DFT results

[rev-vdW-DF2] Ru(Me-amd)2(CO)2 adsorbed on Ru(0001) precovered with 23.9 B per nm², 1.59 nm² cell, Me-amd: N,N'-dimethylacetamidinate (remark: the surface itself rearranges; the search may have missed a lower arrangement of the layer): largest Ru-C bond length inside the adsorbate = 1.97 Å, largest C-O bond length inside the adsorbate = 1.35 Å